First-principles data

We ran HSE on a nanosheet of WS2 (both in-plane lattice constants changed by -2%) and found that its theoretical band gap is 2.50 eV.
We ran GGA-PBEsol on a sheet of BiGe2SbS5 (+0.75% biaxial strain in its plane) and found that its theoretical band gap is 0.47 eV.